Calculated properties

crystal, case, method, remark, result
M-phase (P21/c) ZrO₂ (011) film with 8 layers of metal ions and vacuum on both sides, "relaxed in-plane lattice parameters, as-cut surface areas, clean surfaces", PBEsol on r2SCAN+rVV10 geometries, not checked against measurements, surface energy σ (mean of both faces) 1.47 J m⁻²; ΔE_tot w.r.t. the bulk P21/c phase 434.8 meV per cation; magnitude of the vacuum-level step across the film 0.00 eV
"slab model of the orthorhombic Pca21 HfO₂ (010) surface (free-standing, 6 cation layers)", "polar along c, each face carrying 4 H₂O per 26 Å² surface cell", r2SCAN on r2SCAN+rVV10 geometries, the same calculation in r2SCAN+rVV10 missed its lab check, "surface energy σ (mean of both faces, relative to the crystal and free H2O at 0 K) -0.95 J m⁻²; [E(slab + n H₂O) − E(bare slab) − n E(H₂O)]/n -1.243 eV"